Simulation summary

We ran DFT-r2SCAN on B on Si's site next to interstitial Fe in diamond cubic Si (Fd-3m) (charge 0, C3v symmetry, local vibrational mode: the 2nd highest of 2 found about its light atoms, 2-fold degenerate) (remark: further local modes may be missing) and found that its fraction of the mode's kinetic energy localized on the defect's B atom is 0.70, its mode KE fraction on one Si at 2.12 Å from defect B (max. of 3 values) is 0.08, its 2nd largest fractional contribution to the mode kinetic energy among the 3 Si neighbours 2.12 Å away from the B of the defect is 0.08 and its 3rd largest fractional contribution to the mode kinetic energy among the 3 Si neighbors 2.12 Å away from the B of the defect is 0.08.

When the Nᵢ-Nᵢ complex in 4H-SiC (No. 186) (4H polytype, charge 0, C1 symmetry, local vibrational mode: the 2nd highest of 5 found about its light atoms, shared by the defect's N and N) is calculated with DFT-r2SCAN, the mode kinetic energy fraction on the defect N with the longer nearest-neighbor N–C distance is 0.48, the fraction of the mode's kinetic energy on a C atom 1.43 Å from the defect's N atom is 0.17, the fraction of the mode's kinetic energy on a C atom 1.46 Å from the defect's N atom is 0.16, the mode kinetic energy fraction on the defect N with the shorter nearest-neighbor N–C distance is 0.13, the fraction of the mode's kinetic energy on a Si atom 1.66 Å from the defect's N atom is 0.04 and the inclination of the vibrational motion to the crystallographic c direction for the defect nitrogen whose closest carbon is farther away is 59 °.